According to GGA-PBEsol, In3Rb2 (I4/mmm) has a volume per atom of 36.6 A^3/atom. According to PET-OMAD-S (machine-learned potential), Os2RuP12 (P-1) has a volume per atom of 15.4 A^3/atom. At the r²SCAN level, ordered W0.75Mo0.25N (Pmn2_1) shows a ΔH_f of -0.23 eV/atom. At the HSE level, NbZr3C2N2 (11-20) (P-6m2) (thickness t = 6.3 Å) shows a vacuum work function of 3.50 eV. According to LDA, PtK2TeSe (C2/m) has a hole effective mass m_h* harmonically averaged over directions of 1.417 m_e. At the HSE12s level, the (110) surface of Ca2Ti2SnO8 (C2/m) (10.5 Å film) shows a computed minimum vertical band gap of 5.229 eV. At the LDA level, a (11-20)-oriented slab of CoCuK2H6 (slab thickness of about 11 Å, indexed in the ordered cell, H atoms nearest the surface replaced with Cl) shows a conduction band minimum below the vacuum level of 4.87 eV. According to optPBE-vdW, a neutral Mg vacancy in MgLaNi2Ga2 (P-3m1) (24-atom cell, from the pure elements) (remark: doubtful: it includes the strain energy of another functional's geometry) has an E_form of 1.64 eV. At the vdW-DF2 level, NiHfSi3 (100) (Cmmm) (thickness t = 3.9 Å) shows an average DOS within approximately ±0.2 eV of the Fermi level of 0.470 states/eV per atom. At the GGA-PBEsol level, Ba7GaBi2O2 (I4/mmm) shows an average DOS within approximately ±0.4 eV of the Fermi level of 0.481 states/eV per atom. According to HSE12s, a neutral Mg-on-Ti antisite in Mg2TiO4 (Pbam) (28-atom cell) has a computed max. energy gap near E_F of 3.257 eV, a computed E_gap (HOMO-LUMO) of 0.336 eV, a total spin moment per cell of 2 μ_B and a max. atomic spin moment m_s of 0.560 μ_B. According to mTASK, a neutral O vacancy in SrNiTeO6 (P312) (27-atom cell) has a total spin moment per cell of 4 μ_B and a max. atomic spin moment m_s of 2.099 μ_B. According to v2-sregTM, IrMgP (010) (P2_1/c) (thickness t = 5.2 Å) has an average DOS within approximately ±0.2 eV of the Fermi level of 0.544 states/eV per atom. At the HSE level, a Sn atom occupying an Al lattice site (Sn_Al) (5-fold site) in ordered BaIn2.5Al1.5 (C222) (1 out of 9) shows a substitutional energy of -0.06 eV. According to r2SCAN+SOC, Sc5As4S (I4/m) has an average DOS within approximately ±0.2 eV of the Fermi level of 0.205 states/eV per atom. According to GGA-PBEsol, SmKS2 (11-20) (R-3m) (thickness t = 6.2 Å) has an E_surf of 0.72 J/m2.